Compound & Symmetry & System & Method & Remark & Computed bandgap [eV] & experiment \\
\hline
BaAl2Te4(100) slab & P4/nbm & 16.9 Å thick layer & LDA & - & 1.74 & - \\
MgCd2Zn2S5(010) slab & Imm2 & 7.9 Å thick layer & HSE06 & - & 3.08 & - \\
Sc2PdCu2(100) slab & P4/mbm & 13.7 Å thick layer & HSEsol & - & 0.00 & - \\
IrRh4 & - & thin film exposing the (110) face, roughly 8 Å in thickness, a {210} face of the cubic parent, outermost rhodium substituted with platinum & PBEsol+DMFT & - & 0.00 & - \\
RhCoP(100) slab & P4/nmm & 3.5 Å thick layer & HSE06 & - & 0.00 & - \\
Sn3PtS8 & R-3m & two-dimensional (2D) nanosheet, 2 ML & HSE06+D3 & - & 2.27 & - \\
Pt2ZnGe2 & - & (11-20) film, about 9 Å thick (on the ordered crystal's own axes), with Ni for the outermost Pt & HSE06 & - & 0.00 & - \\
BaCa3Se4(110) slab & P4/mmm & 12.2 Å thick layer & HSE06 & - & 2.93 & - \\
alpha-sodium monouranate(100) slab & - & 11.4 Å thick layer & HISS+SOC & doubtful: the k-points may have missed a band edge, or a crossing of bands & 4.26 & - \\
In2GaN3(10-10) slab & P-3m1 & 11.0 Å thick layer & LAK & - & 0.00 & - \\
NaZnCdInS4 & Cm & - & PBEsol & - & 1.20 & - \\
Pd4Au3 & - & thin film exposing the (001) face, roughly 10 Å in thickness, a {110} face of the cubic parent, outermost palladium substituted with platinum & r²SCAN & - & 0.00 & - \\
Sc2PTe2 & R-3m & sheet, 2 layers & HSE06+D3(BJ) & - & 0.00 & - \\
Ti2Cr2C3 & C2/m & (001) surface, 9.6 Å film & LDA & - & 0.00 & - \\
Sc4RhPt2Zn & R-3m & - & PBEsol & - & 0.00 & - \\
Ca3InN3 & Cmcm & - & HSE06 & - & 0.96 & - \\
CaNi4Ga6 & P-6m2 & - & r²SCAN & - & 0.00 & - \\
HfPd4Au4(001) slab & I4/mmm & 3.9 Å thick layer & PBEsol & - & 0.00 & - \\
Ti3AlN & R-3m & - & PBEsol & - & 0.00 & - \\
Au3In5Sn & - & (010) film, about 14 Å thick ({110} on the underlying cubic axes), with Al for the outermost In & HSE06 & - & 0.00 & - \\
FeIr2Rh & - & (100) film, about 8 Å thick ({110} on the underlying tetragonal axes), with Ru for the outermost Fe & r²SCAN & doubtful & 0.00 & - \\
ThZrTiO6 & Cm & - & SG4 & - & 3.26 & - \\
SrLaO4 & Cm & (010) surface, 8.1 Å film & HISS & doubtful & 0.25 & - \\
Nb2Pd(100) slab & I4/mcm & 12.6 Å thick layer & PBEsol & - & 0.00 & - \\
Hf3Rh4Pt & P4/mmm & - & r²SCAN-L & - & 0.00 & - \\
Sc4SiTe3(100) slab & I4/mmm & 11.4 Å thick layer & HSE06 & - & 0.00 & - \\
Ba2As(110) slab & Fm-3m & 13.6 Å thick layer & HSE06 & - & 0.00 & - \\
lead(II) oxide(001) slab & P212121 & 13.0 Å thick layer & PBEsol & - & 1.58 & bulk PbO (litharge (α, tetragonal), P4/nmm): band gap 1.9 eV \\
W8Mo(110) slab & I4/mmm & 6.7 Å thick layer & r²SCAN & - & 0.00 & - \\
MnAu3 & - & thin film exposing the (100) face, thickness ≈ 8 Å, Cu substituted for the outermost Au & HSE12s & - & 0.00 & - \\
NiBiSe & P213 & - & TM & - & 0.00 & - \\
potassium tribromide(11-20) slab & R-3m & 10.6 Å thick layer & HISS & - & 3.70 & - \\